| Crystal | Space group | Case | Theory | Remark | Effective carrier density derived from the magnitude of the averaged Hall coefficient at 295 K [×10²² cm⁻³] | μ_H(295 K) per nm of mean free path [cm²/(V s)] |
|---|---|---|---|---|---|---|
| B2 ScRu | Pm-3m | at the r2SCAN equilibrium geometry | LAK + Boltzmann transport with a constant mean free path | the same calculation in r2SCAN missed its lab check | 7.07 | 1.31 |
| orthorhombic NaAuIn2 | Cmcm | r²SCAN geometry, a < c < b setting | LAK + Boltzmann transport with a constant mean free path | the same calculation in r2SCAN missed its lab check; the mean Hall coefficient's sign depends on the scattering that is assumed | 12.5 | 0.263 |
| MoIr3 | P63/mmc | r2SCAN structure | r2SCAN + Boltzmann transport with a constant mean free path | this method missed its lab check; the bands' parts of the mean Hall coefficient nearly cancel, so unequal scattering could change even its sign | 13.8 | 0.492 |
| hexagonal Lu8Te | P-62m | at the r2SCAN equilibrium geometry | HSE06 + Boltzmann transport with a constant mean free path | the same calculation in r2SCAN missed its lab check; so anisotropic that a polycrystal's value can lie far from the mean | 3.30 | 0.844 |
| Ni3N | P6322 | r2SCAN structure | PBEsol + Boltzmann transport with a constant mean free path | the same calculation in r2SCAN missed its lab check; so anisotropic that a polycrystal's value can lie far from the mean | 2.35 | 1.83 |
| Y4Rh9Si5 | R-3m | r2SCAN structure | r2SCAN + spin-orbit coupling + Boltzmann transport with a constant mean free path | the same calculation in r2SCAN missed its lab check; so anisotropic that a polycrystal's value can lie far from the mean | 1.24 | 2.47 |
| Chevrel-phase NaMo6Se8 | - | at the r2SCAN equilibrium geometry | LAK + Boltzmann transport with a constant mean free path | the same calculation in r2SCAN missed its lab check | 0.535 | 2.38 |
| tetragonal Na2PdH2 | I4/mmm | at the r2SCAN equilibrium geometry | PBEsol + Boltzmann transport with a constant mean free path | the same calculation in r2SCAN missed its lab check; so anisotropic that a polycrystal's value can lie far from the mean | 0.244 | 4.80 |
| cubic Ni2Zn3Si | Fd-3m | at the r2SCAN equilibrium geometry | HSE06 + Boltzmann transport with a constant mean free path | the same calculation in r2SCAN missed its lab check | 3.26 | 1.47 |
| orthorhombic ScPtP | Pnma | geometry optimized at the r²SCAN level, axis convention b < a < c | r2SCAN + spin-orbit coupling + Boltzmann transport with a constant mean free path | the same calculation in r2SCAN missed its lab check; its Fermi surface is small, so slight doping could change this greatly | 0.261 | 1.33 |
| tetragonal Pd5HgSe | P4/mmm | at the r2SCAN equilibrium geometry | r2SCAN + Boltzmann transport with a constant mean free path | this method missed its lab check | 1.63 | 1.45 |
| orthorhombic LuPd2Ge | Pnma | r2SCAN-relaxed structure, c < b < a | r2SCAN + Boltzmann transport with a constant mean free path | this method missed its lab check; the bands' parts of the mean Hall coefficient nearly cancel, so unequal scattering could change even its sign | 1.22 | 1.59 |
| tetragonal Pt5AlP | P4/mmm | at the r2SCAN equilibrium geometry | PBEsol + Boltzmann transport with a constant mean free path | the same calculation in r2SCAN missed its lab check | 1.24 | 1.30 |
| L12 NbRu3 | - | at the r2SCAN equilibrium geometry | LAK + Boltzmann transport with a constant mean free path | the same calculation in r2SCAN missed its lab check | 8.12 | 1.56 |
| cubic La5Ru3Al2 | I213 | at the r2SCAN equilibrium geometry | HSE06 + Boltzmann transport with a constant mean free path | the same calculation in r2SCAN missed its lab check | 1.68 | 1.10 |
| MgZn2-type LuOs2 | - | at the r2SCAN equilibrium geometry | r2SCAN + Boltzmann transport with a constant mean free path | this method missed its lab check; so anisotropic that a polycrystal's value can lie far from the mean | 4.46 | 1.32 |